Zr₃Ni₄Bi₄ in No. 121 was studied in DFT-r2SCAN, where its calculated smallest direct band-gap energy Eg,dir equals 1.08 eV and its calculated E_gap with SO coupling equals 0.56 eV. Rb₂FeO₄ (rubidium ferrate) in No. 62 was studied in r2SCAN+U, where its E_form equals -1.40 eV per atom.